crystal	system	method	remark	segregation energy from its most stable form, off the lattice sites beside an empty Cu site, in bulk CuAl2 (negative if bound) (most stable site) [eV]
Cl-for-Cu substitution at the coincidence-site-lattice interface of θ-CuAl2(001) (Al-terminated) and TaN(0001) (WC-type, Ta-terminated)	Γ = 1/1.08 atoms/nm², 3:15 interface supercell, twisted by 15°, TaN lattice strained 0.1% and -3.7%	DFT-r2SCAN	not checked against measurements; an idealized interface, with no sites tried inside the TaN; the solute relaxes over 1 Å off that site	-1.67